{"compound": "amorphous 59.4SiO2-14.3B2O3-26.3ZrO2 (mol%)", "method": "r²SCAN with HSE06's shift", "remark": "a learned potential made the glass", "theoretical Tauc optical gap [eV]": 6.01, "refractive index at 633 nm": 1.642}
{"compound": "amorphous Zn35Si29Sn22In14 oxide", "method": "r2SCAN meta-GGA", "remark": "a learned potential made the glass", "DC dielectric constant": 10.9}
{"compound": "amorphous 25.4La2O3-50.7SiO2-11.9Al2O3-11.9P2O5 (mol%)", "method": "r²SCAN with HSE06's shift", "remark": "a learned potential made the glass", "refractive index at 633 nm": 1.722}
{"compound": "amorphous 33.8Al2O3-30.9HfO2-13.2Lu2O3-22.1ZrO2 (mol%)", "method": "r²SCAN with HSE06's shift", "remark": "a learned potential made the glass", "theoretical Tauc optical gap [eV]": 5.52, "refractive index at 633 nm": 1.907}